First-principles data

- CrMoO6, two-dimensional (2D) nanosheet: HSEsol (remark: doubtful: the run may have ended in a false, metastable or unconverged electronic or spin state) computed smallest direct gap 2.545 eV
- CuAu-ordered GaAlN2: HSE03 computed smallest direct gap 3.954 eV
- Sc2InGaN4 (space group Pmm2, No. 25): PET-OMat-S+D3(BJ) (machine-learned potential) formation energy -1.02 eV/atom
- Ag3Sb (space group Pmm2, No. 25), +0.8% uniaxial strain along [100]: SevenNet-l3i5 (machine-learned potential) (remark: doubtful: it relaxed to a cell whose proportions differ from the given one's by over 8%) energy relative to the unstrained cell 0.043 meV/atom, uniaxial stress, positive in tension 0.083 GPa
- WTe2 (tungsten ditelluride), two-dimensional (2D) nanosheet: revPBE (remark: without LO-TO splitting) highest zone-center phonon frequency 235 cm-1
- Hf8C3N3 (space group Cm, No. 8), Cm order with 50% unlike pairs: PBEsol formation energy -1.30 eV/atom
- PdCoNi2 (space group P-6m2): PBEsol net magnetic moment 0.84 μB/atom
- Co2NiGe6 (space group P-3m1, No. 164), at 9 GPa: LDA computed band gap 0.00 eV
- Na6BiSbO8 (space group P2, No. 3): PBEsol lattice constant a 5.568 Å, lattice constant b 6.657 Å, lattice constant c 5.838 Å, density 4.864 g/cm³, mean distance to the nearest neighbour 2.143 Å, β of the conventional cell 109.7 °
- Hg2SeTe (space group R-3m): PBEsol density of states within about 0.2 eV of the Fermi level 0.600 states/eV per atom, mean Fermi velocity 6.261 10⁵ m/s
- Na6GeWO8 (space group P2): PBEsol computed smallest direct gap 3.035 eV
- HfTa (space group Cmmm, No. 65): MACE-MPA-0 (machine-learned potential) (remark: doubtful: it relaxed to a cell whose proportions differ from the given one's by over 8%) volume 20.0 Å³/atom